First-principles data

According to PET-OMat-S+D3(BJ) (machine-learned potential), ZnBe4S5 (I-4m2) has an isotropic shear modulus μ (Hill approximation) of 57.94 GPa, a polycrystalline Young's modulus (Hill) of 144.3 GPa, an elastic constant C11 of 182.6 GPa, an elastic constant C12 of 30.81 GPa, an elastic constant C13 of 67.65 GPa and an elastic constant C33 of 153.6 GPa.

According to HSE06, Rb2PbSn2Se4 (C2/m) has a theoretical bandgap of 1.1 eV.

According to TASK, InCsTe2 (Ama2) has a hole conductivity effective mass (directional harmonic mean) of 0.754 mₑ.

According to HSE06, ZnCdMg2Te4 (Cm) (-0.5% uniaxial strain along [001]) has a theoretical bandgap of 2.3 eV.

At the r²SCAN level, In4GaAlN6 (P3) (+4.5% shear strain between [11-20] and [1-100]) shows a strain energy Es of 6.328 meV atom⁻¹ and a τ_shear of 3.240 GPa.

According to HSE06, Pb3CaGe2O8 (C2) (-1% uniaxial strain along [010]) has a d_max from Ca to its first coordination shell of 2.483 Å and a ⟨ε⊥⟩ of 0.128 %.

According to r²SCAN, ordered Hg0.4Cd0.6S (R3m) has a volumetric mass density of 5.792 g/cc, an avg. NN distance rNN of 2.554 Å, a lattice parameter a of 4.181 Å, a cell length c of 51.07 Å and a S-site bond length averaged over the 4 nearest neighbours of 2.558 Å.

According to PBEsol, Fe3CrHf4 (P4/mmm) has a D(E) averaged from about 0.2 eV below to about 0.2 eV above EF of 0.644 states/eV per atom, a spin polarization ratio near the Fermi energy of -43.91 % and a maximum site-projected spin moment of 1.334 μ_B.

At the PBEsol level, Y2Pt4ZnGa3 (P-4m2) (-3.6% uniaxial strain along [110], other dimensions held) shows a D(E) averaged from about 0.2 eV below to about 0.2 eV above EF of 0.423 states/eV per atom, a strain energy Es of 17.46 meV atom⁻¹ and a uniaxial stress (tension positive) of -9.012 GPa.

According to r²SCAN, Co7Ni2 (Immm) (+1% biaxial strain in the (100) plane) has a D(E) averaged from about 0.2 eV below to about 0.2 eV above EF of 0.818 states/eV per atom, a spin polarization ratio near the Fermi energy of -67.10 %, a maximum site-projected spin moment of 1.986 μ_B, a strain energy Es of 2.979 meV atom⁻¹ and an average in-plane normal stress (+ tensile, − compressive) of 4.296 GPa.

According to r²SCAN, Ga5N2PSb2 (R3m) (at 5 GPa) has a D(E) averaged from about 0.2 eV below to about 0.2 eV above EF of 0.144 states/eV per atom.

According to r2SCAN+rVV10, PbFBr (Cmcm) (remark: doubtful) has an electron effective mass of 0.35 mₑ.

At the LDA level, CrPd (P4/mmm) (remark: doubtful: it includes the strain energy of another functional's geometry) shows an enthalpy of formation of 0.2 eV/atom.

According to r²SCAN, Sn7Ge4Pb (P3m1) has a volume per atom of 31 Å3/atom.

At the r²SCAN level, Zn4AuBa5 (P4/mmm) (+1.5% uniaxial strain along [100]) shows a volume per atom of 34 Å3/atom.

At the vdW-DF2 level, WVS4 (C2/m) shows a theoretical bandgap of 0.0 eV.

At the PBEsol+DMFT level, B19 AuTi (Pmma) (at 5 GPa) shows a long-time d-shell moment in the paramagnet (maximum over sites) of 0.466 μ_B, a largest unscreened (instantaneous) d-shell local moment of 1.718 μ_B and an effective mass enhancement of 1.495.

At the SCAN0 level, Ga2SiSe (I-42d) shows an optical absorption threshold at 10 per micron of 3.094 eV, a reflectance at 589 nm of 28.53 %, a RI at 589 nm of 3.293, a 589 nm extinction coefficient of 0.000, a RI at 193 nm of 2.238 and a 193 nm extinction coefficient of 2.889.

At the rVV10 level, C6H4ClN3 (P-1) (remark: doubtful) shows an electron effective mass of 3.70 mₑ.

At the HSE06 level, MnHgF6 (C2/m) shows a theoretical bandgap of 4.5 eV.

According to r²SCAN, IrNa2Br6 (Fm-3m) has a volumetric mass density of 4.587 g/cc, an avg. NN distance rNN of 2.716 Å, a lattice parameter a of 10.13 Å and a Na-site bond length averaged over the 12 nearest neighbours of 3.582 Å.

According to PBEsol, ZnCdMg2O4 (Cmmm) has an enthalpy of formation of -1.9 eV/atom.

At the PBEsol level, ScLiHfSe4 (Imma) shows a volume per atom of 24 Å3/atom.

At the r²SCAN level, VAu3S3Te (R3m) (remark: without LO-TO splitting) shows a highest Γ-point phonon frequency of 387 cm⁻¹.